Computed values

ordered AlAs$_{0.5}$Sb$_{0.5}$ in No. 160, +2% equibiaxial strain in (11$\bar{2}$0)
functional: TPSS
volume: 27.3 Å3/atom

Sr$_{2}$RuTaO$_{6}$ in No. 123
functional: GGA-PBE
volume: 13.0 Å3/atom